Calculated properties

1. ZB AsGa, As-site S paired with a vacancy on the Ga sublattice, charge -1, spin 1/2, about Cs symmetry, nucleus: Ga with 4 As at 2.43 to 2.48 Å, 2.43 Å from the atom with the most spin, mean of 2 alike: PBEsol on HSE06 geometries (remark: rough, as it's sensitive to the k-mesh; the isotropic part lacks core polarization) ⁶⁹Ga isotropic hyperfine coupling -9.63 MHz, b(⁶⁹Ga) (axial hf term, A∥ = a + 2b) 1.82 MHz
2. product complex of the gas-phase ligand exchange W((CH3)3CN)2(N(CH3)2)2 + BH3 → WH((CH3)3CN)2(N(CH3)2) + BH2N(CH3)2, singlet: ωB97X-D3(BJ) r_W–N (bond cleaved in the reaction) 2.23 Å, W-N MBO (bond broken on reaction) 0.50, r_B–H (bond cleaved in the reaction) 3.77 Å, B-H MBO (bond broken on reaction) 0.00, r_W–H (bond formed during the reaction) 1.73 Å, W-H MBO (bond formed on reaction) 0.94
3. C (Fd-3m), Ti on C's site, net spin 0 μB at charge 0 and 1 μB at charge -1: DD-r2SCAN (0/-) CTL above the VBM 4.27 eV, (0/-) CTL below the CBM 1.31 eV
4. SiO₂ (amorphous, Si:OH = 6:1, model formula Si₃₆O₇₅H₆), reaction Si-OH + HBr → Si-Br + H2O of one molecule with one Si-OH bond, at one 1.61 Å bond picked as typical, with the attacked Si bonded to 4 O, and the leaving O to 1 H and 1 Si at an angle of 121° to the bond: rev-vdW-DF2 on r2SCAN+rVV10 geometries (remark: barely checked against measurements; the glass is a bond-switching model; probably about 0.2 eV too low, to judge by coupled cluster on molecules; the highest of 2 saddles; includes a lasting rearrangement of the glass; a higher saddle may lie on the way) energy of the activated complex relative to the free gas and the bare glass 1.00 eV
5. Al₇N₈Sc (Cm, no. 8), interstitial P, an ordered alloy, with the pure elements as reservoirs: HSE06 (remark: a lower state may be missing; the guest may have taken a host atom's site; not checked against measurements) E_form at the VBM (q = -3) 19.08 eV
6. reaction MoO2(acac)2* → MoO2(acac)* + acac* on Mo(111), acac: acetylacetonate: harmonic transition-state theory on rev-vdW-DF2 (remark: this method missed its lab check on barriers; no saddle, as the path falls straight to the products) decadic logarithm of the forward rate coefficient in s⁻¹ at 200 °C 10.1, decadic logarithm of the forward rate coefficient in s⁻¹ at 300 °C 10.6, decadic logarithm of the forward rate coefficient in s⁻¹ at 400 °C 11.0
7. uncovered (110) surface of GeO₂ with the rutile structure, ordered monolayer of the phosphonic acid C4H11O3P (R-PO(OH)2 → RPO3H* + H*, R = butyl, H* on a surface anion): rev-vdW-DF2 (remark: not checked against measurements; sensitive to the slab's thickness; a small difference, which magnifies errors; at one density or more, not every molecule is bonded to the surface; at one density or more, protons moved, so the layer isn't quite the equation's product; at one density or more, a proton has passed between the heads, so the equation gives their average form) differential reaction energy per molecule from 3.74 to 4.20 molecules/nm² (negative = favorable) -1.5 eV
8. tetragonal SrTiO3 (I4/mcm), Os on Ti's site, charge +3, spin 1/2, about C1 symmetry, nucleus: Os with 6 O at 1.82 to 1.89 Å, part of the defect and with the most spin: HSE06 (remark: transition-metal guests' couplings missed their lab check; some of the distortion may be the host's own; the orbital term is left out, and may be large; the isotropic part lacks core polarization; in a test radical the isotropic part was over 25% off the all-electron value) dipolar hyperfine coupling constant T of ¹⁸⁹Os (A∥ = A_iso + 2T) -75.5 MHz